Simulation summary

## polar orthorhombic HfO₂ containing Si on 6.25% of the cation sites in a planar arrangement, adjacent cation planes normal to the b axis being filled in turn, free of stress, Hf₃₀Si₂O₆₄ per cell, coherent 180° polarization switching through the tetragonal (t) phase
LDA results
remark: the same calculation in r2SCAN+rVV10 missed its lab check; real films switch at far lower fields
intrinsic coercive field from max. dE/dP along the path, forward switching: 10.6 MV/cm
intrinsic Ec from the steepest slope of the path (backward): 10.3 MV/cm

## non-crystalline GeS₂, reaction Ge-S + HF → Ge-F + H-S of one molecule with one Ge-S bond, single 2.25 Å bond picked for low TS energy, attacked Ge 4-fold coordinated by S, leaving S 2-fold coordinated by Ge, bond angle at that S 104°
PBE0-D3(BJ) on r²SCAN+rVV10 geometries results
remark: a learned potential made the glass
theoretical electronic gap of the cell at k = 0 before the gas molecule enters: 2.79 eV
theoretical HOMO–LUMO gap of the reactant-complex cell at Γ: 2.23 eV
theoretical Eg (supercell, Γ, product state): 3.01 eV

## V–As pair (neutral atoms, isolated), sign convention: + for a positive As end, state: lowest found
scalar-relativistic r²SCAN results
dipole moment function μ(R) at R = 2 Å: -3.83 D

## bare molybdenum(110), Mo(CO)6 adsorbed on a full inhibitor layer of trimethoxy(phenyl)silane (bound by SiPh(OMe)3 → SiC9H13O3* + ½ H2; 1.3 per nm²), less one molecule per cell,, at a gas pressure of 10 Pa, in a 1.54 nm² simulation cell
transition-state theory on rev-vdW-DF2//r²SCAN+rVV10 results
remark: not checked against measurements; the adsorbed molecule has taken so much charge that it has all but reacted; with estimated vibrations
log10 of the equilibrium fractional coverage by the intact molecule at 250 °C, ignoring reactions: 0.0

## elementary step ZnCl₂* + * → ZnCl* + Cl* on Co(0001)
harmonic transition-state theory on RPBE//rev-vdW-DF2 results
remark: the saddle is mainly another motion than the bond's breaking; further bonds break past the saddle
log10 of the forward rate constant in s⁻¹ at 200 °C: 11.5
log10 of the forward rate constant in s⁻¹ at 300 °C: 11.7
log10 of the forward rate constant in s⁻¹ at 400 °C: 11.7
log10 kb (s⁻¹ per site, unit coverages) at 300 °C: 4.8
log10 of the reactive sticking coefficient at 300 °C: -0.1

## amorphous In-Zn oxide (In:Zn = 1:2), O atom (bonded to 1 In and 3 Zn; 3.17 Å from the defect) at interstitial H (charge +1; as a hydroxyl; nearest metals Zn at 2.5 Å, In at 2.5 Å, In at 2.7 Å, In at 2.7 Å and In at 2.8 Å)
r²SCAN results
remark: such values missed their lab check; a learned potential made the glass
C_Q(¹⁷O): 2.03 MHz
EFG tensor asymmetry: 0.76

## reaction Ru(chd)(CO)* → Ru(CO)* + chd* on Al-terminated RuAl(100), chd: 1,3-cyclohexadiene
r²SCAN+rVV10//rev-vdW-DF2 results
remark: the same calculation in rev-vdW-DF2 missed its lab check; only an estimate, as no saddle converged
activation energy from the adsorbed reactant: 2.18 eV

## reaction Pt(CH3)2(cod)(g) + 2 SiH2Cl2(g) → PtSi(s) + CH2CHCCH(g) + SiCl2(g) + 2 C2H2(g) + 3 H2(g) + 2 CH3(g) + 2 HCl(g), cod: 1,5-cyclooctadiene
CCSD(T) with measured sublimation enthalpies and rev-vdW-DF2's formation energy of the solid results
change in enthalpy on reaction, ΔH, at 298 K: 10.97 eV

## amorphous In-Ga-Zn oxide (In:Ga:Zn = 2:1:1), O atom (bonded to 3 In and 1 Ga; 2.49 Å from the defect) at interstitial H (charge +1; as a hydroxyl; nearest metals In at 2.4 Å, In at 2.5 Å, Ga at 2.6 Å, In at 2.8 Å and In at 3.0 Å)
r²SCAN results
remark: not checked against measurements; a learned potential made the glass; without the cell's charged background, about 0.2 eV higher per unit of positive charge; with the core hole its sign may differ
initial-state contribution to the O 1s binding energy shift from the average over O atoms in the defect-free film: 0.30 eV
change in the atom's initial-state O 1s binding energy on introducing the defect: 0.10 eV

## β-Ga2O3 [C2/m], As on O's site, charge +2, spin 1/2, on the O site with 3 Ga at a mean 1.91 Å, about C1 symmetry, nucleus: Ga with 4 O at 1.82 to 1.89 Å, 3.06 Å from the atom with the most spin
DD-PBE0 on HSE06 geometries results
remark: this charge is never the stable one; the isotropic part lacks core polarization
gallium-69 contact hyperfine constant: -23.1 MHz
⁶⁹Ga anisotropic hyperfine parameter b (A∥ = a + 2b): 0.74 MHz

## a single Mo adatom on Ta(110)
r²SCAN+rVV10 results
remark: this method missed its lab check on metal adatoms
adatom binding energy relative to the free atom (negative = bound): -4.874 eV

## tetragonal (P42/nmc) Hf0.5Zr0.5O2 with Y on 6.25% of the cation sites and compensating vacancies on 1.56% of the O sites, clamped to the polar phase's (001) plane at +1% biaxial strain, in its own lowest orientation, one quasi-random Hf15Zr15Y2O63 cell
r²SCAN results
remark: the same calculation in r2SCAN+rVV10 missed its lab check; the tetragonal cell is distorted, and is tetragonal only on average
energy relative to the polar orthorhombic Pca2_1 film: 30.3 meV per formula unit

## non-crystalline In-Sn-Zn oxide with In, Sn and Zn in a 4:1:1 molar ratio
r²SCAN results
remark: a learned potential made the glass; not checked against measurements; sensitive to soft modes
ionic part of the static dielectric constant: 11.4

## amorphous InGaZnO4 (cooled at 270 K/ps), O atom (bonded to 1 In, 1 Ga and 2 Zn; 3.22 Å from the defect) at interstitial H (charge +1; as a hydroxyl; nearest metals Zn at 2.4 Å, Zn at 2.5 Å, Zn at 2.6 Å, Ga at 2.6 Å and In at 2.6 Å)
r²SCAN results
remark: such values missed their lab check; a learned potential made the glass
C_Q(¹⁷O): 2.81 MHz
EFG tensor asymmetry: 0.43

## GaN with 33.3% cation-site Y doping in the layered-hexagonal (h-BN-type) phase, layers held planar, lattice-matched in plane to wurtzite (0001), biaxially strained by -1%, one SQS supercell (Ga₃₂Y₁₆N₄₈)
GGA-PBEsol results
remark: not checked against measurements
energy difference from the wurtzite film, E − E_film(wurtzite): 346.7 meV per formula unit

## amorphous HfO2 with 6.7 OH per nm², reaction O-H* + HfCp(NMe2)3 → O-Hf(C5H5)(NMe2)2* + HNMe2 (HfCp(NMe2)3 = (cyclopentadienyl)tris(dimethylamido)hafnium) at a full inhibitor layer of iodoethane (bound by EtI → C2H5* + I*; 1.7 per nm²), 1.19 nm² cell
r²SCAN+rVV10 results
remark: not checked against measurements; from a constrained structure, not a true saddle; one patch of a glass that a learned potential made
ΔE‡ relative to the separated reactants: -0.27 eV
activation barrier from the adsorbed state: 0.78 eV
change in transition-state energy on inhibition, inhibited minus uninhibited, most favourable site on each surface: 1.46 eV

## rocksalt magnesium oxide, boron-boron pair (B_{Mg}–B_{Mg}), ground-state structure at each charge state q
HSE06 results
remark: the supercell may bias an open shell's anisotropy; not checked against measurements
P_min (q = -1, EF at VBM), lowest principal value of the elastic dipole tensor Pij (P > 0 for expansion): -3.6 eV
intermediate principal value of the elastic dipole tensor (positive = expansive) for charge state -1, Fermi level at the VBM: 13.6 eV
highest elastic dipole principal value for the defect with charge -1, Fermi level at the top of the valence band (expansion positive): 24.0 eV

## orthorhombic barium copper phosphide (Ba₂Cu₃P₄) [Ibam, no. 72], r2SCAN-optimized geometry with lattice parameters c < a < b
r²SCAN + Boltzmann transport with a constant mean free path results
remark: this method missed its lab check
initial slope dρ_H/dB of the ordinary Hall resistivity for B ∥ a at 295 K (negative if electron-like): 8.96 ×10⁻¹⁰ m³/C
initial slope dρ_H/dB of the ordinary Hall resistivity for B ∥ b at 295 K (negative if electron-like): 9.29 ×10⁻¹⁰ m³/C
ordinary weak-field Hall coefficient at 295 K with the field along the c axis (negative for electron-like carriers): 11.1 ×10⁻¹⁰ m³/C
direction-averaged ordinary low-field Hall coefficient RH at 295 K (negative for electrons): 9.79 ×10⁻¹⁰ m³/C

## zincblende boron arsenide, germanium incorporated on the boron sublattice (Ge_{B}), defect charge of +1
GGA-PBEsol results
remark: from a small supercell, whose images affect the defect strongly
Ge self-force constant (same in all directions): 18.6 eV/Å²

## LaCl(SH) + Cl⁺ + 2e⁻ channel in the electron ionization of gas-phase LaCl₂(SH)
ωB97M-V//ωB97X-D3(BJ) results
remark: not checked against measurements
thermochemical threshold at 0 K: 18.42 eV

## H at an interstitial site in amorphous In-Zn oxide (In:Zn = 1:1 at. ratio), 162-atom model no. 5, EF = E_CBM, chemical potential from ½H₂
HSE06 results
remark: a learned potential made the glass; not checked against measurements
formation energy of the most favorable site in the +1 charge state: -1.51 eV
E_form at the most stable site (q = -1, hydride only for q = -1): 0.71 eV

## amorphous In-Ga-Zn oxide (In:Ga:Zn = 1:1:4), O atom (bonded to 2 Ga and 1 Zn; 3.82 Å from the defect) (the higher in coupling of 2 such) at interstitial H (charge +1; as a hydroxyl; nearest metals Zn at 2.3 Å, Zn at 2.5 Å, Zn at 2.5 Å, In at 2.6 Å and Ga at 2.7 Å)
r²SCAN results
remark: such values missed their lab check; a learned potential made the glass
C_Q(¹⁷O): 4.91 MHz
EFG tensor asymmetry: 0.48

## bare C54-TiSi2(001), surface Si atom (bonded to 4 Ti and 3 Si, and to Ga of the adsorbate; level with the adsorbate-free surface's top heavy atom) beside reacted GaMe3 (split into C2H6Ga (on Si and Ti) and CH3 (on Si and Ti)), coverage 0.64 per nm²
PBEsol ΔSCF on r²SCAN+rVV10 geometries results
remark: its lab check passed, but had no case like this; the thin slab distorts; the surface is metastable, as it has a lower form; other products may be lower
BE(Si 2p3/2) relative to the Fermi edge with single-line experimental calibration: 99.20 eV
ΔEB(Si 2p3/2) relative to the substrate line: 0.04 eV

## reaction Me-amd* → CH3NC(CH3)NCH2* + H* on Ni(111), Me-amd: N,N'-dimethylacetamidinate
optB88-vdW//rev-vdW-DF2 results
remark: not checked against measurements
reaction energy for separately adsorbed reactants and products: -0.12 eV